Relaxed structures from a DFT study of In on Ga's site next to S on O's site in Ga2O3 (C2/m); on the O site with 3 Ga at a mean 1.91 Å and the Ga site with 6 O at a mean 2.00 Å

They can include metastable forms, forms that only their symmetry keeps from distorting, and reference structures, such as a clean host or a free molecule. Many lattices were held, and may come from another functional. Learned potentials proposed many of the starting structures, and made any amorphous part.

A supercell with the defect (67 Ga, 1 In, 101 O and 1 S atoms, charge +1, net moment 1 μB), relaxed in HSE06:
170
Lattice="-3.3507 -4.5598 -11.2842 -1.3888 -12.1593 5.641 -10.8679 6.0797 -5.6454" pbc="T T T"
Ga -13.517 -1.511 -15.263
Ga -13.515 1.524 -15.263
O -13.064 -4.555 -13.492
O -13.065 -1.516 -13.491
O -13.034 1.526 -13.499
Ga -10.18 -3.062 -12.943
Ga -10.177 -0.029 -12.95
O -9.183 -4.577 -12.66
O -9.194 -1.546 -12.64
Ga -13.394 -6.078 -12.345
Ga -13.39 -3.033 -12.331
Ga -13.391 0.009 -12.342
O -11.518 -6.081 -11.663
O -5.38 -4.565 -11.649
O -11.518 -3.042 -11.648
O -11.508 -0.004 -11.648
O -13.576 -7.606 -10.939
O -7.429 -6.091 -10.944
O -13.574 -4.559 -10.934
O -7.442 -3.059 -10.913
O -13.565 -1.512 -10.924
Ga -11.734 -10.673 -10.258
Ga -11.718 -7.59 -10.253
Ga -5.532 -6.05 -10.252
Ga -11.687 -4.549 -10.255
Ga -5.538 -3.037 -10.23
Ga -11.688 -1.517 -10.234
Ga -11.681 1.516 -10.243
Ga -8.914 -9.143 -10.03
O -9.8 -7.572 -9.926
O -3.623 -6.07 -9.928
O -9.783 -4.549 -9.935
O -9.785 -1.525 -9.902
O -9.768 1.51 -9.926
Ga -8.772 -6.053 -9.661
Ga -8.79 -3.038 -9.623
Ga -8.809 -0.013 -9.583
O -12.041 -12.18 -9.076
O -12.049 -9.141 -9.122
O -5.82 -7.566 -9.103
O -12.066 -6.064 -9.111
O -5.879 -4.548 -9.085
O -12.041 -3.038 -9.082
O -5.883 -1.53 -9.057
O -12.022 0.003 -9.075
O -11.989 3.048 -9.097
S -7.797 -9.352 -8.117
O -8.283 -5.941 -7.908
O -8.333 -2.994 -7.852
O -8.351 -12.258 -7.812
O -8.33 0.012 -7.827
Ga -5.452 -13.683 -7.298
Ga -11.636 -9.165 -7.347
Ga -5.396 -7.581 -7.308
Ga -11.631 -6.057 -7.339
Ga -5.439 -4.546 -7.309
Ga -11.576 -3.038 -7.312
Ga -5.431 -1.519 -7.284
Ga -11.564 0.002 -7.302
Ga -11.54 3.044 -7.327
Ga -5.394 -10.64 -7.198
O -10.693 -7.62 -7.117
O -4.44 -12.173 -7.019
O -10.571 -10.649 -7.048
O -4.431 -9.109 -6.994
O -4.432 -6.054 -7.017
O -10.595 -4.566 -7.025
O -4.438 -3.035 -7.012
O -10.594 -1.519 -6.999
O -10.577 1.518 -7.012
O -10.566 4.565 -7.038
Ga -8.668 -13.764 -6.671
Ga -8.671 -4.484 -6.692
Ga -2.535 -3.04 -6.69
Ga -8.676 -1.497 -6.677
Ga -8.667 1.526 -6.671
In -8.699 -7.533 -6.612
Ga -8.71 -10.825 -6.547
O -6.772 -13.699 -5.985
O -12.907 -9.133 -6.006
O -12.912 -6.071 -5.998
O -6.771 -4.531 -6.009
O -6.777 -1.511 -5.998
O -6.778 1.519 -5.987
O -6.733 -10.708 -5.908
O -6.662 -7.574 -5.92
O -2.689 -4.557 -5.298
O -8.85 -3.004 -5.282
O -2.692 -1.519 -5.282
O -8.836 0.001 -5.27
O -8.835 3.033 -5.278
O -8.838 -12.218 -5.22
O -8.815 -9.23 -5.245
O -8.824 -5.951 -5.209
Ga -13.051 -7.596 -4.611
Ga -6.9 -6.059 -4.569
Ga -6.935 -3.023 -4.611
Ga -6.943 -0.002 -4.584
Ga -6.948 3.025 -4.588
Ga -6.905 -12.181 -4.536
Ga -6.901 -9.144 -4.529
O -5.017 -15.197 -4.267
O -11.112 -7.59 -4.326
O -11.181 -4.53 -4.269
O -5.024 -3.032 -4.275
O -5.033 0 -4.27
O -11.154 1.524 -4.267
O -4.998 -12.168 -4.241
O -5.002 -9.134 -4.231
O -5.007 -6.074 -4.245
O -11.203 -1.487 -4.24
Ga -4.022 -13.69 -3.968
Ga -4.005 -10.651 -3.955
Ga -10.184 -9.134 -3.959
Ga -4.026 -7.601 -3.98
Ga -10.195 -6.039 -3.951
Ga -4.027 -4.548 -4.018
Ga -10.193 -3.012 -3.986
Ga -4.037 -1.513 -4.001
Ga -10.166 0.009 -3.976
O -7.274 -4.537 -3.455
O -7.273 -10.654 -3.388
O -7.29 -7.598 -3.423
O -7.284 -1.524 -3.436
O -7.295 1.51 -3.428
O -3.521 -4.559 -2.267
O -3.554 -13.682 -2.199
O -3.565 -10.642 -2.182
O -9.722 -9.123 -2.2
O -3.571 -7.603 -2.199
O -9.71 -6.069 -2.198
O -9.712 -3.034 -2.22
O -3.562 -1.52 -2.232
O -3.57 1.477 -2.204
Ga -6.845 -4.55 -1.699
Ga -6.822 -1.532 -1.666
Ga -6.815 -10.638 -1.621
Ga -6.827 -7.589 -1.646
O -5.828 -12.161 -1.356
O -5.835 -9.107 -1.355
O -5.834 -6.058 -1.386
O -11.97 -4.556 -1.385
O -5.826 -3.052 -1.369
Ga -10.058 -7.6 -1.052
Ga -3.903 -6.069 -1.111
Ga -10.062 -4.549 -1.056
Ga -3.889 -3.039 -1.126
Ga -3.926 -12.166 -1.036
Ga -3.933 -9.122 -1.038
Ga -3.923 -0.028 -1.049
O -2.046 -9.108 -0.359
O -8.183 -7.614 -0.373
O -8.156 -4.551 -0.378
O -2.014 -3.03 -0.391
O -2.028 -6.074 -0.331
O -4.061 -4.545 0.212
O -10.231 -6.082 0.346
O -4.095 -10.631 0.376
O -4.097 -7.569 0.39
Ga -2.224 -7.621 1.014
Ga -2.161 -4.501 0.986
Ga -2.218 -10.635 1.06
O -6.482 -6.14 1.292
O -6.427 -9.129 1.382
Ga -5.436 -10.644 1.67
Ga -5.441 -7.615 1.693
O -2.523 -12.165 2.202
O -2.564 -9.101 2.212
O -2.584 -5.996 2.276
Ga -2.085 -12.158 3.979
